First-principles data

We ran PBE on DyNiB4 (I4/mmm) and found that its volume is 10.0 Å^3/atom. When TiVO4 (I-4m2) (+2.4% biaxial strain in the (001) plane) is calculated with LDA, the volume is 10.7 Å^3/atom.